| crystal | theory | remark | reaction enthalpy at 298 K [kJ/mol] |
|---|---|---|---|
| the gas-phase protolysis RhH(CO)4 + N2H4 → Rh(NH2NH)(CO)4 + H2 | CCSD(T)//ωB97X-D3(BJ) | the same calculation in ωB97M-V missed its lab check on transition metals' reaction enthalpies; a species has a lower, rearranged form | 91.5 |